Formula; Method; Remark; Result
CaZr/a-ZrO2 interface; r2SCAN with HSE06 band edges; "a learned potential made the glass; doubtful"; hole barrier 4.32 eV
cubic TbNiSb (110)/tetragonal CuGaSe2 (110) interface; r2SCAN+rVV10; -; "work of separation 1.33 J/m²; shortest distance across 2.27 Å; interface dipole -1.19 eV"
I4/mmm In(001) on Pm-3m Ni3Si(100), fit 4; r2SCAN+rVV10; -; "work of separation 3.49 J/m²; shortest distance across 2.63 Å; contact potential -0.941 eV"
perovskite LaLuO3 (100)/cubic InP (110) interface; r2SCAN+rVV10; -; "work of separation 1.37 J/m²; shortest distance across 2.13 Å; interface dipole -1.17 eV"